{"compound": "NiAgCu5", "space_group": "R3m", "system": "(11-20) surface, 5.2 Å film", "method": "DFT (PBEsol)", "theoretical bandgap energy [eV]": 0.00}